Simulation summary

formula & space group & system & theory & electron affinity (EA) [eV] \\
\hline
Ba3Sb2O6 & P-1 & (01-1) surface, ending in Ba over O, from the bulk band edges & HSE06 & 0.2 \\
dizinc titanate (Zn$_{2}$TiO$_{4}$) & #74 & (110) facet, terminated by a half-occupied layer of Zn, with ZnTiO$_{4}$ beneath, from the bulk band edges & HSE06 & 3.6 \\